Computed values

With HSE06, we obtain for monoclinic BaS6SnSr4 (C2/m) a ΔE_mix vs. C2/m Ba5SnS6 and C2/m Sr5SnS6 of 7.526 meV per atom.